Simulation summary

1. trigonal InGa2N3 (P3m1, #156): PBEsol C33 345.9 GPa, C44 65.92 GPa, ν (Hill average) 0.290, hardness (Vickers, empirical estimate) 12.03 GPa, polycrystalline longitudinal elastic wave velocity vl 6.463 km s⁻¹, polycrystalline transverse sound velocity 3.514 km s⁻¹
2. tetragonal CoNiSn4 (P4/mmm, #123): RPBE C33 167.5 GPa, C44 37.58 GPa, ν (Hill average) 0.297, polycrystalline longitudinal elastic wave velocity vl 4.376 km s⁻¹, polycrystalline transverse sound velocity 2.352 km s⁻¹, Debye temperature derived from elastic moduli 284.2 K
3. rhombohedral Zn2SeTe (R3m, #160): PBE C33 94.99 GPa, C44 21.49 GPa, ν (Hill average) 0.288, polycrystalline longitudinal elastic wave velocity vl 3.938 km s⁻¹, polycrystalline transverse sound velocity 2.149 km s⁻¹, Debye temperature derived from elastic moduli 239.8 K
4. trigonal GeSSe (P3m1, #156): r²SCAN+rVV10 C33 34.70 GPa, C44 9.13 GPa, ν (Hill average) 0.251
5. hexagonal WMoTe4 (P-6m2, #187): rev-vdW-DF2 C33 46.99 GPa, C44 20.90 GPa, ν (Hill average) 0.185
6. t-hafnia: PBE C33 287.9 GPa, C44 15.11 GPa, ν (Hill average) 0.356; vs experimental value: HfO2 (phase not stated): Poisson's ratio = 0.2
7. wurtzite indium phosphide (P6_3mc, #186): PBE C33 119.3 GPa, C44 25.79 GPa, ν (Hill average) 0.278, hardness (Vickers, empirical estimate) 4.671 GPa, polycrystalline longitudinal elastic wave velocity vl 4.687 km s⁻¹, polycrystalline transverse sound velocity 2.599 km s⁻¹; vs experimental value: InP (F-43m): Poisson's ratio = 0.36; InP (zincblende, F-43m): Knoop hardness = 535 kgf/mm² (300 K), longitudinal speed of sound = 5.13 km/s (300 K), transverse speed of sound = 3.1 km/s (300 K)
8. rhombohedral SnSb2Se2Te2 (R-3m, #166): LDA C33 76.60 GPa, C44 43.66 GPa, ν (Hill average) 0.326, polycrystalline longitudinal elastic wave velocity vl 3.636 km s⁻¹, polycrystalline transverse sound velocity 1.849 km s⁻¹, Debye temperature derived from elastic moduli 204.7 K
9. Pb2CdSeTe2 (P3m1), at 3 GPa: r²SCAN+D3(BJ) C33 86.88 GPa, C44 36.26 GPa, ν (Hill average) 0.333, polycrystalline longitudinal elastic wave velocity vl 3.447 km s⁻¹, polycrystalline transverse sound velocity 1.725 km s⁻¹, Debye temperature derived from elastic moduli 188.6 K
10. trigonal SiGe (P3m1, #156): GFN1-xTB (tight binding) C33 144.0 GPa, C44 35.62 GPa, ν (Hill average) 0.281, hardness (Vickers, empirical estimate) 6.022 GPa, polycrystalline longitudinal elastic wave velocity vl 6.010 km s⁻¹, polycrystalline transverse sound velocity 3.316 km s⁻¹
11. Ga5AlN6 (P3m1): r²SCAN+rVV10 C33 406.2 GPa, C44 99.92 GPa, ν (Hill average) 0.259, hardness (Vickers, empirical estimate) 17.56 GPa, polycrystalline longitudinal elastic wave velocity vl 7.921 km s⁻¹, polycrystalline transverse sound velocity 4.515 km s⁻¹
12. 2H-CuGaO2 (P63/mmc): r2SCAN C33 516.2 GPa, C44 32.55 GPa, ν (Hill average) 0.331, polycrystalline longitudinal elastic wave velocity vl 6.465 km s⁻¹, polycrystalline transverse sound velocity 3.248 km s⁻¹, Debye temperature derived from elastic moduli 489.3 K
13. trigonal Cu2InAlO4 (P-3m1, #164): PBEsol C33 449.8 GPa, C44 24.10 GPa
14. trigonal Zr2SeTe3 (P3m1, #156): rVV10 C33 39.46 GPa, C44 5.49 GPa, ν (Hill average) 0.323
15. tetragonal Zn2SSe (P-4m2, #115): PBEsol C33 97.64 GPa, C44 43.21 GPa, ν (Hill average) 0.309, polycrystalline longitudinal elastic wave velocity vl 4.853 km s⁻¹, polycrystalline transverse sound velocity 2.552 km s⁻¹, Debye temperature derived from elastic moduli 309.2 K
16. trigonal Cu2InGaO4 (P-3m1, #164): PBE+U C33 354.3 GPa, C44 19.47 GPa, ν (Hill average) 0.360, polycrystalline longitudinal elastic wave velocity vl 5.433 km s⁻¹, polycrystalline transverse sound velocity 2.544 km s⁻¹, Debye temperature derived from elastic moduli 363.8 K